AlFeIrTa [F-43m] by HSE -> volume per atom 14.2 Å^3/atom
PtTaTiW [P4mm] by r²SCAN -> average DOS within approximately ±0.2 eV of the Fermi level 0.622 states/eV per atom, average band velocity magnitude at EF 3.951 10⁵ m/s, Drude plasma energy ħω_p averaged over directions 4.430 eV, ħω_p,ab 4.663 eV, intraband plasma frequency ωp (E ∥ c) 3.922 eV, directionally averaged resistivity–mean free path product 12.46 10⁻¹⁶ Ω m²